Simulation summary

Within DFT (r2SCAN), a neutral Zr vacancy in Zr5CoPb3 in P63/mcm (site 4d at 1/3 2/3 0, Zr-rich) is found to have a formation energy of 1.55 eV.

Within DFT (r2SCAN), Yb2Ru2O7(100) in Fd-3m (terminated by half a plane of Yb2Ru2, with O beneath) is found to have a surface energy of 2.11 J/m2.

Within DFT (r2SCAN), a dilute Nb solute in SrRuO3 in I4/mcm (remark: it replaces Ru; with a chemical potential of -1.12 eV for the replaced atom) is found to have a heat of solution from its element of -7.68 eV.

The neutral In vacancy (V_In) in hexagonal GdInO3 (In-rich) was studied in DFT (r2SCAN), where its formation energy equals 8.39 eV.